First-principles data

We ran Meep, on r2SCAN+rVV10 with the gap of HSE06 on AgBi8Cu7O8Se2S6 (No. 25) and found that its wire-grid transmission for the passed polarisation at 248 nm is 41 %.